[vdW-DF3-opt2] Hf2TiSe2Te4 (space group C2/m): V/N = 27.3 Å³/atom
[DFT-r2SCAN] Ir7V (space group Fm-3m), neutral vanadium-on-Ir antisite defect (next to 10 Ir and 2 V), 32-site supercell: D(E) averaged from about 0.4 eV below to about 0.4 eV above EF = 0.812 states/eV per atom
[DFT-r2SCAN] Ga2Se6Zn3 (space group R3), Sb incorporated on the Se sublattice (site 1 of 4), 1 out of 18: ΔE_sub = 2.48 eV
[DFT-PBEsol] Na3ScF6 (space group P21/c), (001) surface, 16.2 Å film: ionization energy = 7.51 eV
[PET-MAD-S 1.6 (machine-learned potential)] At3KRb2 (space group P-3m1): bulk modulus = 9 GPa
[DFT-HSE06] SrPd2GaSi (space group P4/nmm), (100) surface, 6.4 Å film: work function = 3.44 eV
[DFT-HSE06] L12 Ni3Pt(311) surface (space group Pm-3m), 5.4 Å slab: D(E) averaged from about 0.2 eV below to about 0.2 eV above EF = 0.253 states/eV per atom, spin polarization ratio near the Fermi energy = -15.12 %, largest local magnetic moment (spin contribution) = 1.286 μB
[DFT-r2SCAN] K5Li3O4 (space group P-43m): E_form = -1.13 eV atom⁻¹
[DFT (LDA)] FeIr3 (space group Pm-3m), Sn incorporated on the Fe sublattice, 1 out of 8 (remark: doubtful): D(E) averaged from about 0.4 eV below to about 0.4 eV above EF = 1.224 states/eV per atom, cell spin magnetic moment = 4.672 μB, largest local magnetic moment (spin contribution) = 1.014 μB
[DFT (LDA)] Ir2Rh(001) surface (space group Immm), 16.2 Å slab: D(E) averaged from about 0.2 eV below to about 0.2 eV above EF = 1.328 states/eV per atom
[r²SCAN+D3(BJ)] 1T-tin diselenide (space group P-3m1): unit cell dimension a = 3.826 Å, c-axis lattice parameter = 6.219 Å [experiment: a = 3.81, c = 6.14 Å (single crystal)]
[DFT-HSE06] D88 pentatitanium trisilicide, Rh incorporated on the Ti sublattice (8-fold site), 1 out of 20: D(E) averaged from about 0.4 eV below to about 0.4 eV above EF = 0.437 states/eV per atom